DFT results

SiMe3Cl adsorbed on α-cristobalite SiO2(101) with 4.9 Si-H per nm², not dissociated, surface concentration 0.61E14 cm-2
functional: r2SCAN+rVV10
shortest adsorbate-surface Cl(ads)···Si(surf) contact (non-bonded): 3.74 Å